First-principles data

| crystal | symmetry | method | formation energy per atom [eV atom⁻¹] |
|---|---|---|---|
| cubic HfGe | No. 225 | RPA@r2SCAN | -0.56 |
| rhombohedral RbSe₃Br | No. 160 | DFT (PBEsol) | -0.40 |
| rhombohedral SrMgSe₂ | No. 160 | PET-MAD-S 1.6 (machine-learned potential) | -1.83 |
| tetragonal MgAl₂GeN₄ | No. 121 | DFT (PBEsol) | -1.07 |
| LaZnAl | P-6m2 | hybrid DFT (HSE06) | -0.47 |
| orthorhombic TaCuAl | No. 74 | SOGGA | -0.28 |
| orthorhombic AgZn₂AlS₂O₂ | No. 42 | DFT (PBEsol) | -1.15 |
| YSc3As3S | Amm2 | DFT (r2SCAN) | -1.82 |
| tetragonal Ir₂MnAl | No. 123 | hybrid DFT (HSE06) | -0.81 |
| HfNi2Si2 | I4/mmm | r2SCAN+rVV10 | -0.79 |
| hexagonal NaAuF₂ | No. 194 | PET-MAD-S 1.6 (machine-learned potential) | -1.71 |
| rhombohedral Ti₂B | No. 166 | PET-OMat-S (machine-learned potential) | -0.25 |
| monoclinic RbAgSeTe₂ | No. 15 | r2SCAN+SOC | -0.45 |
| monoclinic Cd₃HgZn₂Te₃Se₃ | No. 8 | DFT (r2SCAN) | -0.58 |
| trigonal ReMoS₃Te | No. 156 | rVV10 | -0.49 |
| orthorhombic ordered Ta₁.₅Nb₀.₅Ru | No. 38 | DFT (PBEsol) | -0.25 |